Compound; Symmetry; System; Functional; Remark; Result
Y3NiZn3Ge2; P-62m; (0001) surface, ending in Zn3Ge2 over Y3Ni; r²SCAN; -; workfunction 4.84 eV
moganite (silica); C2/c; point defect Si_i; r²SCAN with HSE06 band edges; further charges may be stable; "ZPL (h⁺ capture at q = 0) 3.97 eV; relaxation energy E_rel (hole capture, initial charge 0) 1.48 eV; luminescence peak if a centre of charge 0 captures a hole radiatively 2.48 eV; FWHM at 300 K of the luminescence from hole capture by a centre of charge 0 0.83 eV"
NaDySe2; R-3m; point defect V_Na, at the allowed chemical potentials that minimize its formation energy; r²SCAN+rVV10 with HSE06 band edges; further charges may be stable; midgap formation energy 0.23 eV
Ga2AlN3; Imm2; point defect Al_Ga, at the allowed chemical potentials that minimize its formation energy; r²SCAN with HSE06 band edges; -; midgap formation energy -0.04 eV
Mg2TaN3; C2/m; point defect Tm_Mg, 4g site at (0, 0.34, 0); HSE06; 4f levels left out; "donor level (+1/0) above Ev 2.13 eV; donor level (+1/0) below Ec 0.00 eV"
molybdenum disulfide; P63/mmc; diffusion of S-site Se via S vacancies, bulk 2H, neutral; HSE06; "At the highest saddle the closed shell isn't the lowest electronic state; If the spin changes on the way, to 2 unpaired electrons, the barrier in r2SCAN could be as low as 2.49 eV; If the spin changes on the way, to 2 unpaired electrons, the barrier in HSE06 could be as low as 2.41 eV"; "migration energy in the (0 0 1) plane 2.82 eV; maximum E_saddle among steps that move the dopant 2.51 eV"
Zn4P6N12S; I-43m; point defect V_N; r²SCAN with HSE06 band edges; further charges may be stable; "transition level (+3/+1) above Ev 0.34 eV; transition level (+3/+1) below Ec 5.48 eV; transition level (+1/-1) above Ev 3.07 eV; transition level (+1/-1) below Ec 2.75 eV; double acceptor level (-1/-2) above Ev 5.45 eV; double acceptor level (-1/-2) below Ec 0.38 eV"
Mg2ZnS3; Cc; self-trapped hole; r²SCAN; -; "polaron binding energy 0.01 eV; energy level above the valence band maximum 1.16 eV; energy cost of the lattice distortion 1.15 eV"